First-principles data

HSE06 on r2SCAN+rVV10 geometries predicts that an unsupported 8-cation-layer (011) slab cleaved from ferroelectric o-ZrO2 (Pca21) (polarization along c, 1 NH2⁻ adsorbed on the positive surface and 1 H⁺ on the negative surface per 38 Å² cell) (remark: not checked against measurements; the bare film is only metastable) has a ΔE per surface charge pair added by NH3 uptake, vs. the bare slab (negative if favorable) of -1.773 eV.
PBEsol on r2SCAN+rVV10 geometries predicts that an isolated slab with 6 metal-atom layers built from bulk P42/nmc Hf0.5Zr0.5O2 in the (110) orientation (indexing cell 3.6 × 3.6 × 5.2 Å, Hf–Zr alternating-plane order, faces terminated with 1 × (2 N in place of 3 O) each per 26 Å² cell) (remark: not checked against measurements; the bare film is only metastable; it may have no barrier to the lower form; only metastable) has an oxygen-to-nitrogen exchange reaction energy of the bare film with NH3, evolving H2O, per 3 O replaced by 2 N (negative when favoured) of 4.536 eV.
r2SCAN+rVV10 gives an unsupported 6-cation-layer (100) slab cleaved from ferroelectric o-HfO2 (Pca21) (polar axis along c, 1 NH3 adsorbed on each surface per 25 Å² cell) (remark: not checked against measurements; the bare film is only metastable) an integral adsorption energy per NH3, starting from the uncovered film (negative for exothermic uptake) of -1.404 eV.